Simulation summary

When HfNbB4 in P6/mmm is calculated with DFT-r2SCAN, the average Bader volume of Hf is 11.3 Å^3, the average Bader volume of Nb is 11.6 Å^3 and the average Bader volume of B is 8.6 Å^3. We ran r2SCAN+rVV10 on C7H4BrF2NO in P212121 and found that its electron effective mass m* is 7.20 m_0. We ran r2SCAN+rVV10 shifted to the HSE06 gap on AuMnCs2S4 in Amm2 and found that its refractive index along the a axis at 589 nm is 2.69, its real part of the refractive index for E ∥ b at 589 nm is 1.74 and its nc(589 nm) is 2.24. When MnRh in Cmmm is calculated with DFT-r2SCAN, the perceptual lightness L* is 83, the a* value is 0.00, the CIELAB b* is 1 and the metric chroma C*ab is 1. We ran r2SCAN+rVV10 on SnCs3Cl6 in P21/c and found that its formation energy is -1.88 eV per atom. When FePdAs in P21/m is calculated with DFT-r2SCAN, the G is 32.3 GPa, the modulus of elasticity is 89.4 GPa, the Poisson's ratio (μ) is 0.38, the ρ is 8.97 g/cc, the bulk modulus under hydrostatic loading is 127 GPa and the elastic anisotropy index Aᵁ is 0.96. We ran DFT-HSE06 on Na3Sb3O6(AsO4)2 in P21/c and found that its theoretical band-gap energy is 3.62 eV. We ran DFT-r2SCAN on Ag2CuS2 in Immm (remark: elastically unstable) and found that its elastic modulus c11 is 122 GPa, its elastic modulus c12 is 35.8 GPa, its elastic modulus c13 is 57.3 GPa, its elastic modulus c22 is 101 GPa, its elastic modulus c23 is 68.1 GPa and its elastic modulus c33 is 111 GPa. We ran DFT-r2SCAN on TmSeF in Pnma (remark: 4f levels left out) and found that its E_hull is 0.0 meV/atom and its ρ is 7.25 g/cc. When GaNi2Zr2 in P4/mbm is calculated with DFT-r2SCAN, the σ_abs/V for a small spherical nanoparticle in water at λ = 400–700 nm is 12 μm²/μm³ and the σ_abs/V for a small spherical nanoparticle in water at λ = 700–1350 nm is 4.5 μm²/μm³. When Zn12Er in I4/mmm is calculated with DFT-r2SCAN, the PDOS(EF) of erbium 5d orbitals per eV per atom of Er is 0.51 and the PDOS(EF) of zinc 3d orbitals per eV per atom of Zn is 0.005. We ran r2SCAN+U on VSb(PO4)2 in P21/m and found that its mean atomic volume is 13.0 Å³/atom.